Calculated properties

| compound | space group | functional | shear modulus [GPa] | Young's modulus [GPa] |
|---|---|---|---|---|
| Sr23O22(O2)2 | P4/mmm | r²SCAN | 48 | 120 |